Computed values

With HSE06, we obtain for Te replacing Al in zinc-blende aluminum phosphide (space group #216) (6.25% Te-doped) a calculated E_gap (HOMO-LUMO) of 0.000 eV.
Calculations on SnGe4S4Se (space group Cm) with rVV10 yield a calculated largest energy gap near the Fermi level of 0.450 eV and a calculated E_gap (HOMO-LUMO) of 0.450 eV.
Calculations on a neutral Sb-on-Ga antisite defect in tetragonal Ga2 Ni5 Sb1 (space group #139) (32-atom host supercell) with PBEsol yield a mean density of states in a window of roughly ±0.4 eV centred on E_F of 0.526 states/eV per atom.
With r²SCAN, we obtain for the hexagonal Co1 Fe2 (11-20) surface (space group #187) (3.6 Å thin film) (remark: doubtful: the reference from which the result counts may be unsound) a surface energy γ of 0.70 J m⁻².